Calculated properties

formula & symmetry & system & theory & remark & isotropic ²⁹Si hyperfine coupling a [MHz] & axial ²⁹Si hyperfine coupling b (A∥ = a + 2b) [MHz] \\
\hline
diamond cubic Si & - & B$_{\mathrm{Si}}$-Va$_{\mathrm{Si}}$, charge -1, spin 1, about C3v symmetry, nucleus: Si with 3 Si at 2.36 to 2.37 Å, with the most spin, mean of 3 alike & r2SCAN on HSE06 geometries & the isotropic part lacks core polarization & -249 & -18.3 \\
4H-SiC & P63mc & vacancy of Si, 4H polytype, charge -2, spin 1, on the quasi-cubic site of Si, about Cs symmetry, nucleus: Si with 4 C at 1.83 to 1.90 Å, 1.83 Å from the atom with the most spin & DD-PBE0 on HSE06 geometries & not fully relaxed; the isotropic part lacks core polarization & 13.5 & 0.28 \\
α-quartz SiO$_2$ & - & B$_{\mathrm{Si}}$-N$_{\mathrm{O}}$, charge -1, spin 1/2, about C1 symmetry, nucleus: Si with 3 O at 1.63 Å and 1 N at 1.69 Å, 1.69 Å from the atom with the most spin & PBEsol on HSE06 geometries & the isotropic part lacks core polarization & 40.5 & -2.17 \\